- Nb$_2$ScMgN$_4$ (space group #10): r²SCAN magnesium electric field gradient (V$_{zz}$) -0.13 ×10²¹ V/m², asymmetry parameter of the electric field gradient at Mg 0.56, Mg quadrupolar coupling constant C$_Q$ (absolute value) 0.606 MHz, highest-frequency Mg NQR line 0.172 MHz, scandium electric field gradient (V$_{zz}$) 0.28 ×10²¹ V/m², asymmetry parameter of the electric field gradient at Sc 0.09
- FeZnSr$_2$O$_6$ (space group #225): r2SCAN+U average interband dielectric loss factor ε″ over the 800–2500 nm band 3.0
- GaMg$_2$Ba (space group #63): r²SCAN σ$_{abs}$/V for a small spherical nanoparticle in water at λ = 400–700 nm 16 μm²/μm³, σ$_{abs}$/V for a small spherical nanoparticle in water at λ = 700–1350 nm 5.5 μm²/μm³
- Y3Ni2Ir7 (space group R-3m): r²SCAN number of electrons in occupied 4d states per Y atom 2.1, normalized first moment of the occupied Y 4d projected density of states about E$_F$ -2.93 eV, number of electrons in occupied 3d states per Ni atom 8.8, normalized first moment of the occupied Ni 3d projected density of states about E$_F$ -1.93 eV, number of electrons in occupied 5d states per Ir atom 8.0, normalized first moment of the occupied Ir 5d projected density of states about E$_F$ -3.17 eV
- MgCaBr$_4$ (space group #12): r2SCAN+rVV10 number of electrons in occupied 4p states per Br atom 5.7, mean energy of the filled bromine 4p states measured from the valence band edge -1.40 eV
- Al$_2$TiSi (space group #139): r²SCAN N_3d(E$_F$) of Ti in states/(eV·Ti atom) 1.10, N_3p(E$_F$) of Al in states/(eV·Al atom) 0.090, N_3p(E$_F$) of Si in states/(eV·Si atom) 0.32
- InY$_4$AsTe$_2$ (space group #10): r2SCAN+rVV10 density of states at the Fermi level 0.24 per eV per atom
- Ba2CrO4 (space group P21/c): HSE computed direct gap E$_g$^dir 3.31 eV
- Al$_2$Pd$_3$Sr (space group #191): r²SCAN bulk modulus B 108 GPa
- Ga$_4$YLa (space group #119): r²SCAN density of states at the Fermi level 0.50 per eV per atom
- NbMo2O6 (space group P42nm): HSE computed direct gap E$_g$^dir 1.25 eV
- RuGa2 (space group Fddd): r²SCAN VB1–VB2 splitting 0.90 eV
- Zn$_2$PtCa (space group #63): r²SCAN E$_f$ -0.66 eV atom⁻¹
- NbPd4Pt4 (space group I4/mmm): r²SCAN Pd quadrupolar coupling constant C$_Q$ (absolute value) 68.7 MHz, highest-frequency Pd NQR line 20.1 MHz
- KYbO2 (space group P63/mmc): r²SCAN elastic constant C$_{11}$ 210 GPa, elastic constant C$_{12}$ 57.0 GPa, elastic constant C$_{13}$ 35.7 GPa, elastic constant C$_{33}$ 161 GPa, elastic constant C$_{44}$ 34.2 GPa
- Sc6Zn2Ga (space group Immm): r²SCAN ħω_p (intraband, unscreened) 1.57 eV, smallest principal value of unscreened ħω_p 1.34 eV, lowest plasmon frequency 13.37 eV, plasmonic quality factor −ε$_1$/ε$_2$ at 633 nm 0.32, solar absorptance α$_s$ (opaque) 42 %, luminous transmittance T$_{lum}$ for a 10 nm thin film 31 %
- Zn$_6$Ag$_5$Pd (space group #71): r²SCAN density of states at the Fermi level 0.25 per eV per atom
- Ni$_9$Cr$_2$Nb (space group #123): r²SCAN nearest-neighbour bond length d(Cr–Ni) 2.47 Å, nearest-neighbour Ni–Ni distance 2.51 Å, nearest-neighbour bond length d(Nb–Ni) 2.53 Å
- BaPbS$_2$O$_8$ (space group #26): r²SCAN average volume per atom 13.8 Å3/atom
- La$_3$Sb$_2$S (space group #70): r2SCAN+rVV10 D(E$_F$) with spin-orbit interaction 0.34 per eV per atom
- CrLa$_2$O$_2$Se$_2$ (space group #2): r²SCAN elastic constant C$_{24}$ -0.9 GPa, elastic constant C$_{25}$ 4.6 GPa, elastic constant C$_{26}$ 10.5 GPa, elastic constant C$_{34}$ -3.6 GPa, elastic constant C$_{35}$ 1.6 GPa, elastic constant C$_{36}$ 0.3 GPa
- Th$_3$LaN$_4$ (space group #65): r²SCAN lightness (L*) 57, a* 37, CIELAB b* 33, CIELAB chroma 50
- CdAgLa (space group #187): r²SCAN real part of the dielectric function at 633 nm -13, dielectric loss factor ε″ at 633 nm wavelength 13
- V$_6$YGe$_6$ (space group #191): r²SCAN average interband dielectric loss factor ε″ over the 800–2500 nm band 43